Calculated properties

Cd2TiGeO6 [P21/c] was studied in r²SCAN, where its incompressibility equals 213 GPa. Within r2SCAN+rVV10, NaLiMgGeSe4 [I-4] is found to have a modulus of rigidity of 10 GPa and a modulus of elasticity in tension of 28 GPa.